{"compound": "MgInVO₄", "space_group": "C2/m", "method": "r²SCAN with spin–orbit coupling", "orbital moments (spins along [0.34 0 1], V) [μB]": -0.033}
{"compound": "LaCo₉Ge₄", "space_group": "I4/mcm", "method": "r²SCAN with spin–orbit coupling", "orbital moments (spins along c, La) [μB]": -0.008, "orbital moments (spins along a, La) [μB]": -0.014}
{"compound": "Fe₁₄CoRu", "space_group": "Cmmm", "method": "r²SCAN with spin–orbit coupling", "orbital moments (spins along a, Ru) [μB]": -0.006, "orbital moments (spins along b, Ru) [μB]": -0.005}
{"compound": "iron distannide (FeSn₂)", "space_group": "I4/mcm", "method": "r²SCAN with spin–orbit coupling", "orbital moments (spins along a, Fe) [μB]": 0.085}
{"compound": "Fe₂AuO", "space_group": "Ima2", "method": "r²SCAN with spin–orbit coupling", "orbital moments (spins along b, O) [μB]": 0.001, "orbital moments (spins along c, O) [μB]": 0.002}
{"compound": "TiNi₂Rh", "space_group": "P4/mmm", "method": "r²SCAN with spin–orbit coupling", "orbital moments (spins along c, Ni) [μB]": 0.027, "orbital moments (spins along c, Rh) [μB]": 0.013, "orbital moments (spins along a, Rh) [μB]": 0.013}
{"compound": "Ti₂CrRh₅", "space_group": "Pbam", "method": "r²SCAN with spin–orbit coupling", "orbital moments (spins along c, Cr) [μB]": 0.008, "orbital moments (spins along a, Cr) [μB]": 0.019}
{"compound": "Rh₂Pd₅Pt₅", "space_group": "C2/m", "method": "r²SCAN with spin–orbit coupling", "orbital moments (spins along [101], Rh) [μB]": 0.089, "orbital moments (spins along b, Rh) [μB]": 0.085}
{"compound": "CoNiRh", "space_group": "Imm2", "method": "r²SCAN with spin–orbit coupling", "orbital moments (spins along c, Rh) [μB]": 0.064, "orbital moments (spins along b, Rh) [μB]": 0.058}
{"compound": "Tl₂ReCl₆", "space_group": "Fm3̄m", "method": "r²SCAN with spin–orbit coupling", "orbital moments (spins along c, Re) [μB]": -0.107, "orbital moments (spins along c, Cl) [μB]": 0.009, "orbital moments (spins along [110], Re) [μB]": -0.109, "orbital moments (spins along [110], Cl) [μB]": 0.009}
{"compound": "RaLaFeO₄", "space_group": "I4mm", "method": "r²SCAN with spin–orbit coupling", "orbital moments (spins along [1 −1 0], Fe) [μB]": 0.020, "orbital moments (spins along [110], Fe) [μB]": 0.020}
{"compound": "Co₂Ni₆Ir", "space_group": "C2/m", "method": "r²SCAN with spin–orbit coupling", "orbital moments (spins along [1 0 −0.31], Co) [μB]": 0.102, "orbital moments (spins along [1 0 −0.31], Ir) [μB]": 0.134, "orbital moments (spins along b, Ir) [μB]": 0.124}
{"compound": "MnPd₅Al", "space_group": "P4/mmm", "method": "r²SCAN with spin–orbit coupling", "orbital moments (spins along c, Mn) [μB]": 0.017, "orbital moments (spins along a, Mn) [μB]": 0.016}
{"compound": "Ta2Ni3Si", "space_group": "P63/mmc", "method": "r²SCAN with spin–orbit coupling", "orbital moments (spins along c, Si) [μB]": 0.002, "orbital moments (spins along a, Si) [μB]": 0.000}
{"compound": "La₂TiPd₃Sb₄", "space_group": "P4̄m2", "method": "r²SCAN with spin–orbit coupling", "orbital moments (spins along c, La) [μB]": -0.008, "orbital moments (spins along a, La) [μB]": -0.009, "orbital moments (spins along a, Ti) [μB]": -0.045}
{"compound": "BaY₂MnS₅", "space_group": "I4/mcm", "method": "r²SCAN with spin–orbit coupling", "orbital moments (spins along c, Mn) [μB]": 0.006, "orbital moments (spins along a, Mn) [μB]": 0.007}
{"compound": "Cs₂TcBr₅Cl", "space_group": "I4mm", "method": "r²SCAN with spin–orbit coupling", "orbital moments (spins along c, Tc) [μB]": 0.035, "orbital moments (spins along [1 −1 0], Tc) [μB]": 0.016, "orbital moments (spins along [1 −1 0], Cl) [μB]": 0.004}
{"compound": "MnFeB", "space_group": "Cmcm", "method": "r²SCAN with spin–orbit coupling", "orbital moments (spins along c, Mn) [μB]": 0.015, "orbital moments (spins along c, Fe) [μB]": 0.048, "orbital moments (spins along a, Mn) [μB]": 0.016, "orbital moments (spins along a, Fe) [μB]": 0.047}
{"compound": "Rh₂Pt₈Zn", "space_group": "C2/m", "method": "r²SCAN with spin–orbit coupling", "orbital moments (spins along b, Rh) [μB]": 0.007, "orbital moments (spins along [0.17 0 1], Rh) [μB]": 0.006}
{"compound": "FrFe(SO4)2", "space_group": "P-3", "method": "r²SCAN with spin–orbit coupling", "orbital moments (spins along [1 0.02 0.02], Fe) [μB]": 0.015, "orbital moments (spins along [0.47 1 0.12], Fe) [μB]": 0.015}
{"compound": "copper chromium disulfide (CuCrS₂)", "space_group": "R3m", "method": "r²SCAN with spin–orbit coupling", "orbital moments (spins along c, Cr) [μB]": -0.016, "orbital moments (spins along a, Cr) [μB]": -0.019}
{"compound": "MnFe5Al4", "space_group": "Pmm2", "method": "r²SCAN with spin–orbit coupling", "orbital moments (spins along a, Mn) [μB]": 0.014, "orbital moments (spins along b, Mn) [μB]": 0.008}
{"compound": "FeIF3", "space_group": "P21/c", "method": "r²SCAN with spin–orbit coupling", "orbital moments (spins along [−0.43 0 1], Fe) [μB]": 0.036, "orbital moments (spins along [−0.43 0 1], I) [μB]": 0.012, "orbital moments (spins along b, Fe) [μB]": 0.018}
{"compound": "TaFeRhGa", "space_group": "F4̄3m", "method": "r²SCAN with spin–orbit coupling", "orbital moments (spins along c, Rh) [μB]": 0.023, "orbital moments (spins along a, Rh) [μB]": 0.007}